At the r²SCAN level, PdAu (space group Pmma) shows a bulk modulus B$_{0}$ of 168 GPa.